## otherwise H-passivated Si(001)-2×1 surface, reaction SiH2Cl2(g) → SiH2Cl* + Cl* (dissociative adsorption; SiH2Cl goes to the As atom and Cl to the Si atom) at the two atoms of one dimer (bare Si and bare As), in-plane supercell area 2.36 nm²
HSE06-D3(BJ)//r²SCAN+rVV10 results
remark: r2SCAN+rVV10 missed its lab check on barriers; a barrierless path may exist; a lower path may exist
transition-state energy relative to the adsorbed state: 0.60 eV
ETS relative to separated reactants: 0.13 eV
energetic span of the reaction path (largest rise from any state to a later one): 0.60 eV

## bare Si(001)-2×1 surface, reaction SiH3Cl(g) → SiH2Cl* + H* (dissociative adsorption) at the two atoms of one dimer (bare Si and bare Si), in-plane supercell area 2.36 nm²
HSE06-D3(BJ)//r²SCAN+rVV10 results
remark: r2SCAN+rVV10 missed its lab check on barriers
transition-state energy relative to the adsorbed state: 0.14 eV
ETS relative to separated reactants: -0.46 eV
reverse barrier: 1.99 eV

## SiOCH model surface of methylated a-SiO2 (2.8 Si-CH3/nm², 1.4 OH/nm²), reaction C3H9OSi* + H* → C3H10OSi at a full inhibitor layer of hexamethyldisilazane (bound by SiMe3(NHSiMe3) + H* → SiC3H9* + SiC3H11N; 0.7 per nm²), in-plane cell area 1.45 nm²
rev-vdW-DF2//r²SCAN+rVV10 results
remark: r2SCAN+rVV10 missed its lab check on layers' densities and losses; from a constrained structure, not a true saddle; one patch of a glass that a learned potential made; the products lie above the transition state; the saddle may be that of another motion; the slab may have a lower form
reaction barrier: 5.23 eV

## (0001) surface of β-Si3N4 covered by 6.0 NH2 and 6.0 NH per nm², reaction N-H* + SiH(NMe2)3 → N-SiH(NMe2)2* + HNMe2 (first ligand exchange), in-plane supercell area 1.50 nm²
HSE06-D3(BJ)//r²SCAN+rVV10 results
remark: r2SCAN+rVV10 missed its lab check on barriers
transition-state energy relative to the adsorbed state: 1.47 eV
ETS relative to separated reactants: 0.80 eV
Ea,rev (from adsorbed products): 1.78 eV
max(Ej − Ei) over all states i and later states j of the reaction path, including the desorbed state: 1.47 eV

## otherwise H-covered Si(001)-2×1, with one C atom in the nearest like top site that isn't bonded to the site, reaction Cl* + H* → HCl(g) (recombinative desorption) at neighbouring atoms of two dimers in one row (Si-Cl and Si-H), 2.36 nm² cell
r²SCAN+rVV10 results
remark: this method missed its lab check on barriers; a lower path may exist
activation energy Ea: 2.98 eV
Ea,rev (from adsorbed products): 0.05 eV
max(Ej − Ei) over all states i and later states j of the reaction path, including the desorbed state: 3.13 eV

## F-terminated m-HfO2(-111) (18.3 F nm⁻²), etch step *HfF5 + *O + HF(g) + HF(g) → *HfF5-F + *O-H + HF(g) (HF splitting its H-F bond over HfF5 and O, with a second HF as the proton's relay), 1.31 nm² slab cell
RPBE//r²SCAN+rVV10 results
remark: not checked against measurements; other bonds change too; the barrier may be largely the molecule's release from another site; the surface is metastable, as it has a lower form
ΔE‡ relative to the adsorbed state: 1.02 eV
transition state energy with respect to the separated reactants: 0.97 eV
largest cumulative energy rise from any state to a later one on the reaction and desorption pathway: 1.27 eV

## hybrid organosilica glass (SiCOH) with CH2 substituted for one in four bridging oxygens (simulation cell Si32C16O48H32), reaction Si-O + NH3 → Si-NH2 + H-O of one molecule with one Si-O bond, for the bond with the lowest-lying transition state identified
PBE0-D3(BJ) on r²SCAN+rVV10 geometries results
remark: barely checked against measurements; the glass is a bond-switching model; probably about 0.2 eV too low, to judge by coupled cluster on molecules
energy barrier relative to the most stable pre-reaction complex at the bond: 1.41 eV

## otherwise hydrogen-covered GaN(0001) surface, reaction OH* + H* → O* + H2(g) (elimination from an adsorbed fragment; the group's H leaves with the other site's H) at two neighbouring top atoms (Ga-OH and Ga-H), H coverage of 3/4 monolayer, surface supercell of 1.05 nm²
rev-vdW-DF2//r²SCAN+rVV10 results
remark: not checked against measurements; the surface rearranged as it relaxed
activation energy Ea: 1.35 eV
Ea,rev (from adsorbed products): 0.34 eV

## Si0.5Ge0.5(100)-2×1 capped with one H per dimer atom, etch step (*Ge)2(*SiH)GeH + H2O(g) + H2O(g) → (*Ge)2(*SiH)Ge(OH) + H2(g) + H2O(g) (H2O replacing H, with a second H2O as the proton's relay), 1.22 nm² slab cell
ωB97M-V//r²SCAN+rVV10 results
remark: r2SCAN+rVV10 missed its lab check on barriers; one random arrangement of the alloy
ΔE‡ relative to the adsorbed state: 2.18 eV
transition state energy with respect to the separated reactants: 1.51 eV
reverse activation barrier relative to the adsorbed products: 2.03 eV
largest cumulative energy rise from any state to a later one on the reaction and desorption pathway: 2.18 eV

## otherwise clean GaAs(110), reaction H2(g) + CH3* → H* + CH4(g) (exchange with a surface group; the molecule's H atom bonds to the surface group's C atom, and the rest of the molecule stays on the surface) at a surface Ga atom, a neighbouring As bears H, 1.35 nm² cell
ωB97M-V//r²SCAN+rVV10 results
remark: not checked against measurements
transition-state energy relative to the adsorbed state: 1.70 eV
ETS relative to separated reactants: 1.58 eV
Ea,rev (from adsorbed products): 1.82 eV
max(Ej − Ei) over all states i and later states j of the reaction path, including the desorbed state: 1.70 eV

## otherwise clean Si0.75Ge0.25(001)-2×1, reaction Cl* + H* → HCl(g) (recombinative desorption) at neighbouring atoms of two dimers in one row (Si-Cl and Si-H), 2.41 nm² cell
HSE06-D3(BJ)//r²SCAN+rVV10 results
remark: r2SCAN+rVV10 missed its lab check on barriers; no saddle was found; one random arrangement of the alloy
activation energy Ea: 2.56 eV

## hydrogen-passivated germanium (110) surface outside the reaction site, reaction Cl* + H* → HCl(g) (recombinative desorption) at two bonded surface atoms (Ge-Cl and Ge-H), in-plane supercell area 1.36 nm²
rev-vdW-DF2//r²SCAN+rVV10 results
remark: r2SCAN+rVV10 missed its lab check on barriers
activation energy Ea: 1.74 eV
Ea,rev (from adsorbed products): 0.23 eV
max(Ej − Ei) over all states i and later states j of the reaction path, including the desorbed state: 1.74 eV

## bare bixbyite Y2O3(111), etch step HF(g) → F (on 3 Y) + H (on 1 O) (HF splitting its H-F bond, starting over Y and O), 1.94 nm² cell
r²SCAN+rVV10 results
remark: not checked against measurements; no saddle was found
transition-state energy relative to the initial state of the path: 0.00 eV

## clean (110) facet of W, reaction Ta(NtBu)(NMe2)3 → Ta(NtBu)(NMe2)2* + NMe2* (Ta(NtBu)(NMe2)3 = (tert-butylimido)tris(dimethylamido)tantalum), in-plane cell area 1.13 nm²
rev-vdW-DF2//r²SCAN+rVV10 results
remark: r2SCAN+rVV10 missed its lab check on barriers
ΔE‡ (from the adsorbed state): 0.28 eV
ETS relative to the separated reactants: -3.72 eV

## Pt(111) + 0.9 F nm⁻² (terrace), etch step *PtF3 + *F → PtF4(g) (the Pt is an adatom, and takes F from the terrace), 1.07 nm² slab cell
r²SCAN+rVV10 results
remark: not checked against measurements; its electronic state is in doubt
energy barrier: 0.61 eV
reverse activation barrier relative to the adsorbed products: 0.72 eV

## fluorinated α-Al2O3(0001) with 15.3×10¹⁴ F/cm², ligand transfer F* + Al(CH3)3 → CH3* + AlF(CH3)2, which hands CH3 to a top Al atom (originally bonded to 3 O and 3 F), 1.37 nm² slab cell
r²SCAN+rVV10 results
remark: this method missed its lab check on barriers; a surface atom is also pulled from its site
ΔE‡ relative to the adsorbed state: 1.42 eV
transition state energy with respect to the separated reactants: 1.01 eV
reverse activation barrier relative to the adsorbed products: 0.67 eV

## clean (0001) facet of Ru, reaction AcOH → OAc* + H* (by O-H scission; AcOH = acetic acid), in-plane cell area 1.01 nm²
optB88-vdW//r²SCAN+rVV10 results
remark: r2SCAN+rVV10 missed its lab check on barriers
ΔE‡ (from the adsorbed state): 0.44 eV
ETS relative to the separated reactants: -0.51 eV

## bare Mo(110), reaction Ru(chd)(CO)3 → Ru(chd)(CO)2* + CO* (Ru(chd)(CO)3 = tricarbonyl(1,3-cyclohexadiene)ruthenium), 1.12 nm² cell
r²SCAN+rVV10 results
remark: this method missed its lab check on barriers
ΔE‡ (from the adsorbed state): 0.36 eV
ETS relative to the separated reactants: -5.26 eV